trirutile Ta$_{2}$NiO$_{6}$
functional: r²SCAN
volumetric mass density: 8.45 g/cc
E$_{hull}$ (compound itself excluded from the hull): -32 meV/atom
energy of cohesion: 6.87 eV/atom

Al$_{3}$ReY$_{2}$ (P6$_{3}$/mmc)
functional: r²SCAN
volumetric mass density: 6.31 g/cc
E$_{hull}$ (compound itself excluded from the hull): -8 meV/atom
energy of cohesion: 4.93 eV/atom
density of states at the Fermi level: 0.39 per eV per atom

HfAg$_{2}$Cs$_{2}$S$_{4}$ (C222)
functional: r²SCAN+rVV10
volumetric mass density: 5.11 g/cc
E$_{hull}$ (compound itself excluded from the hull): 0 meV/atom
energy of cohesion: 4.22 eV/atom

BiNdO$_{2}$Br$_{2}$ (P4/nmm)
functional: r²SCAN
volumetric mass density: 6.84 g/cc
E$_{hull}$ (compound itself excluded from the hull): 12 meV/atom